Calculated properties

| crystal | space group | functional | result |
|---|---|---|---|
| cubic Lu3Ni6Si2 | Im-3m, cubic | r2SCAN | number of 3p electrons per silicon atom in filled states 3.1; occupied Si 3p band center relative to the Fermi level -4.10 eV |
| orthorhombic CsBi2CuS4 | Cmc2_1, orthorhombic | r2SCAN+rVV10 | number of 5p electrons per cesium atom in filled states 6.0; VBM-referenced center of mass of the occupied Cs 5p partial DOS -8.40 eV; number of 6s electrons per bismuth atom in filled states 1.9; VBM-referenced center of mass of the occupied Bi 6s partial DOS -10.68 eV; number of 6p electrons per bismuth atom in filled states 2.2; number of 3d electrons per copper atom in filled states 9.7 |
| orthorhombic Nb5Rh6Sn | Cmmm, orthorhombic | r2SCAN | number of 4d electrons per niobium atom in filled states 4.1; occupied Nb 4d band center relative to the Fermi level -2.56 eV; number of 4d electrons per rhodium atom in filled states 8.2; occupied Rh 4d band center relative to the Fermi level -3.01 eV; number of 5s electrons per tin atom in filled states 1.3; occupied Sn 5s band center relative to the Fermi level -8.57 eV |
| triclinic C14H10ClN3O3S | P-1, triclinic | r2SCAN+rVV10 | number of 2p electrons per carbon atom in filled states 2.7; VBM-referenced center of mass of the occupied C 2p partial DOS -5.05 eV; number of 1s electrons per hydrogen atom in filled states 0.6; VBM-referenced center of mass of the occupied H 1s partial DOS -6.21 eV; number of 2p electrons per oxygen atom in filled states 4.4; VBM-referenced center of mass of the occupied O 2p partial DOS -3.70 eV |
| triclinic C10H13CuN3O6 | P-1, triclinic | r2SCAN+rVV10 | number of 2p electrons per nitrogen atom in filled states 3.5; VBM-referenced center of mass of the occupied N 2p partial DOS -4.93 eV; number of 1s electrons per hydrogen atom in filled states 0.6; VBM-referenced center of mass of the occupied H 1s partial DOS -6.19 eV; number of 3d electrons per copper atom in filled states 9.3; VBM-referenced center of mass of the occupied Cu 3d partial DOS -1.98 eV |
| CsRbAgCl4 | Cmcm | r2SCAN+rVV10 | number of 5p electrons per cesium atom in filled states 6.0; occupied Cs 5p band center relative to the Fermi level -6.80 eV; number of 4p electrons per rubidium atom in filled states 6.0; occupied Rb 4p band center relative to the Fermi level -9.61 eV; number of 4d electrons per silver atom in filled states 9.5; occupied Ag 4d band center relative to the Fermi level -3.47 eV |
| monoclinic BaPtSn | C2/m, monoclinic | r2SCAN | number of 5p electrons per barium atom in filled states 6.0; occupied Ba 5p band center relative to the Fermi level -13.99 eV; number of 5d electrons per platinum atom in filled states 9.2; occupied Pt 5d band center relative to the Fermi level -3.23 eV; number of 5s electrons per tin atom in filled states 1.6; occupied Sn 5s band center relative to the Fermi level -7.39 eV |
| monoclinic Ti5C4O | C2/m, monoclinic | r2SCAN | number of 3d electrons per titanium atom in filled states 2.7; occupied Ti 3d band center relative to the Fermi level -3.68 eV; number of 2p electrons per carbon atom in filled states 3.4; occupied C 2p band center relative to the Fermi level -3.60 eV; number of 2p electrons per oxygen atom in filled states 5.0; occupied O 2p band center relative to the Fermi level -6.56 eV |
| tetragonal Sr2La4Mg2RuO12 | P4/nmm, tetragonal | r2SCAN | number of 2p electrons per oxygen atom in filled states 5.0; occupied O 2p band center relative to the Fermi level -2.85 eV |
| Mg8InGa5 | I-4 | r2SCAN | number of 5s electrons per indium atom in filled states 1.7; occupied In 5s band center relative to the Fermi level -5.23 eV; number of 5p electrons per indium atom in filled states 2.7; occupied In 5p band center relative to the Fermi level -2.31 eV; number of 4s electrons per gallium atom in filled states 1.7; occupied Ga 4s band center relative to the Fermi level -6.00 eV |
| orthorhombic Sr2YCu2AlO7 | Ima2, orthorhombic | r2SCAN+U | number of 2p electrons per oxygen atom in filled states 5.2; VBM-referenced center of mass of the occupied O 2p partial DOS -2.57 eV |
| C4H10O6Zn | C2/c | r2SCAN+rVV10 | number of 3d electrons per zinc atom in filled states 10; VBM-referenced center of mass of the occupied Zn 3d partial DOS -3.75 eV; number of 1s electrons per hydrogen atom in filled states 0.5; VBM-referenced center of mass of the occupied H 1s partial DOS -4.86 eV; number of 2p electrons per carbon atom in filled states 2.5; VBM-referenced center of mass of the occupied C 2p partial DOS -4.32 eV |
| MgGa2SiN4 | I-42m | r2SCAN | number of 4s electrons per gallium atom in filled states 0.8; VBM-referenced center of mass of the occupied Ga 4s partial DOS -7.36 eV; number of 4p electrons per gallium atom in filled states 1.0; VBM-referenced center of mass of the occupied Ga 4p partial DOS -3.15 eV; number of 3p electrons per silicon atom in filled states 1.1; VBM-referenced center of mass of the occupied Si 3p partial DOS -3.90 eV |
| orthorhombic Bi3InTe6 | Cmc2_1, orthorhombic | r2SCAN+rVV10 | number of 6s electrons per bismuth atom in filled states 2.0; VBM-referenced center of mass of the occupied Bi 6s partial DOS -10.78 eV; number of 6p electrons per bismuth atom in filled states 2.5; number of 5s electrons per indium atom in filled states 1.1; VBM-referenced center of mass of the occupied In 5s partial DOS -6.05 eV; number of 5p electrons per indium atom in filled states 1.8 |
| monoclinic Y2Ru2Sn2C | C2/m, monoclinic | r2SCAN | number of 4d electrons per yttrium atom in filled states 2.0; occupied Y 4d band center relative to the Fermi level -2.51 eV; number of 4d electrons per ruthenium atom in filled states 7.3; occupied Ru 4d band center relative to the Fermi level -2.75 eV; number of 5s electrons per tin atom in filled states 1.3; occupied Sn 5s band center relative to the Fermi level -8.06 eV |
| orthorhombic Pd6Cu5Ga | Cmmm, orthorhombic | r2SCAN | number of 4d electrons per palladium atom in filled states 9.4; occupied Pd 4d band center relative to the Fermi level -2.90 eV; number of 3d electrons per copper atom in filled states 9.8; occupied Cu 3d band center relative to the Fermi level -2.14 eV; number of 4s electrons per gallium atom in filled states 1.2; occupied Ga 4s band center relative to the Fermi level -7.16 eV |